Computed values

r²SCAN+rVV10 on rescaled r²SCAN geometries gives C in an interstitial position (C(i)) in cubic NiAl (nickel monoaluminide) (space group Pm-3m) (CH4/H2 atmosphere at 1 bar per gas, in the absence of compound formation) (remark: not checked against measurements) a log10 of the solubility in C atoms per host atom (100 °C) of -48.2, a log10 of the solubility in C atoms per host atom (400 °C) of -24.2 and a log10 of the solubility in C atoms per host atom (800 °C) of -12.9.

PBEsol on rescaled r²SCAN geometries gives C in an interstitial position (C(i)) in cubic Cu (copper) (space group Fm-3m) (CH4/H2 atmosphere at 1 bar per gas, in the absence of compound formation) (remark: the same calculation in r2SCAN missed its lab check on heats of solution) a log10 of the solubility in C atoms per host atom (100 °C) of -42.6, a log10 of the solubility in C atoms per host atom (400 °C) of -21.3 and a log10 of the solubility in C atoms per host atom (800 °C) of -11.2.

r2SCAN meta-GGA gives C in an interstitial position (C(i)) in cubic AuAl2 (purple gold) (space group Fm-3m) (CH4/H2 atmosphere at 1 bar per gas, in the absence of compound formation) (remark: not checked against measurements) a log10 of the solubility in C atoms per host atom (100 °C) of -49.9, a log10 of the solubility in C atoms per host atom (400 °C) of -25.2 and a log10 of the solubility in C atoms per host atom (800 °C) of -13.4.

r2SCAN meta-GGA predicts that C in an interstitial position (C(i)) in cubic Ni3Si (trinickel silicide) (space group Pm-3m) (CH4/H2 atmosphere at 1 bar per gas, in the absence of compound formation) (remark: not checked against measurements) has a log10 of the solubility in C atoms per host atom (100 °C) of -29.6, a log10 of the solubility in C atoms per host atom (400 °C) of -14.5 and a log10 of the solubility in C atoms per host atom (800 °C) of -7.2.

r2SCAN meta-GGA gives C bound to a monovacancy in cubic Ir (iridium) (space group Fm-3m) (exposed to CH4 and H2 at 1 bar each, equilibrium vacancy population, compound formation suppressed) (remark: not checked against measurements) a log10 of the solubility in C atoms per host atom (100 °C) of -51.0, a log10 of the solubility in C atoms per host atom (400 °C) of -25.6 and a log10 of the solubility in C atoms per host atom (800 °C) of -13.6.

RPBE on rescaled r²SCAN geometries gives C in an interstitial position (C(i)) in tetragonal Ti2N (dititanium nitride) (space group P42/mnm) (C pushes one N aside and takes its lattice position, CH4/H2 atmosphere at 1 bar of each gas, barring compound formation) (remark: not checked against measurements; the lowest interstitial has a host atom off its site, which may take a high barrier to reach; in the undisturbed crystal it would dissolve less, bind to vacancies much more strongly and perhaps move faster; beyond the dilute limit, so only a formal value) a log10 of the solubility in C atoms per host atom (400 °C) of 0.7 and a log10 of the solubility in C atoms per host atom (800 °C) of 2.8.

r2SCAN meta-GGA predicts that interstitial C in OsAl (space group Pm-3m) (under 1 bar each of CH4 and H2, if no compound forms) (remark: not checked against measurements) has a log10 of the solubility in C atoms per host atom (100 °C) of -28.8, a log10 of the solubility in C atoms per host atom (400 °C) of -13.6 and a log10 of the solubility in C atoms per host atom (800 °C) of -6.3.

RPBE on rescaled r²SCAN geometries predicts that C bound to a monovacancy in hexagonal Ti (titanium) (space group P63/mmc) (exposed to CH4 and H2 at 1 bar each, equilibrium vacancy population, compound formation suppressed) (remark: not checked against measurements; a site further from the vacancy may bind it more; beyond the dilute limit, so only a formal value) has a log10 of the solubility in C atoms per host atom (800 °C) of -0.5.